Computed values

r2SCAN on r2SCAN+rVV10 geometries run on unsupported (101) nanosheet comprising 6 cationic layers of t-HfO2 (P42/nmc), a × b × c = 3.6 × 3.6 × 5.2 Å for indexing, 2 H2O on each face, 2 Al_Hf and 1 V_O in a 45 Å² surface cell, dopants in the central cation layers (remark: not checked against measurements) finished: Al solution energy referenced to α-Al2O3 and m-HfO2 = 0.585 eV per Al